- (10-10) ZrTiSn surface [P-62m], d_slab = 12.9 Å: DFT-LDA (remark: doubtful: it includes the strain energy of another functional's geometry) surface energy 2.2 J/m²
- (110) MgNi2Ga surface [P4/mmm], d_slab = 8.3 Å: r²SCAN surface energy 1.2 J/m²
- La3RuSn [P21/m], (010) surface, 10.9 Å film: GGA-PBEsol surface energy 1.1 J/m²
- (110) Ba4CaAg surface [P4/mmm], d_slab = 8.7 Å: HSE (remark: doubtful: it includes the strain energy of another functional's geometry) surface energy 0.3 J/m²